PBEsol ΔSCF on r²SCAN+rVV10 geometries gives a surface Hf atom (bonded to 7 O, and to F of the adsorbate; 3.7 Å below the adsorbate-free surface's top heavy atom) beside intact adsorbed ClF3 on F-terminated amorphous HfO₂ (6.7 F nm⁻²) (coverage 0.84 per nm²) (remark: its lab check passed, but had no case like this; one small patch, and a learned potential made the glass; the surface is metastable, as it has a lower form; partly dissociated, with a bond stretched by over 18%; its calibration, in a metal, may not carry over; at best metastable, as a reacted form is lower; less sure for a transition metal in a compound) a binding energy Eb of the hafnium 4f7/2 level with respect to the vacuum level of the surface without adsorbates (calibrated to one measured line) of 22.12 eV.